Simulation summary

crystal & functional & result \\
\hline
perovskite CaSnO₃(001) deposited on cubic MgAl₂O₄(110) & r²SCAN+rVV10 & work of separation W_sep 2.77 J m⁻²; shortest interatomic distance across the interface 1.79 angstrom; interface dipole -0.154 eV \\
Heusler ScCu₂In & DFT-r2SCAN & bulk modulus 109 GPa \\